Simulation summary

r2SCAN+D3(BJ) gives GeSiAs2O (space group Cc, monoclinic) (using the GeSiSb2O cell parameters) an electron band mass of 0.58 m_0.